First-principles data

With r²SCAN+rVV10, we obtain for BaBi3 intermetallic (#12) a mean atomic volume of 37.2 A^3/atom.